{"formula": "amorphous InGaZnO4 generated with a cooling rate of 270 K/ps", "case": "O atom (bonded to 2 In and 2 Zn; 2.79 Å from the defect) at interstitial H (charge +1; as a hydroxyl; nearest metals Zn at 2.4 Å, In at 2.6 Å, Ga at 2.6 Å, In at 2.8 Å and In at 2.9 Å)", "xc": "r²SCAN", "remark": "not checked against measurements; a learned potential made the glass; without the cell's charged background, about 0.2 eV higher per unit of positive charge; with the core hole its sign may differ", "initial-state O 1s binding-energy shift (relative to its element's mean in the defect-free film) [eV]": -0.52, "initial-state O 1s binding-energy shift (relative to the same atom without the defect) [eV]": -0.02}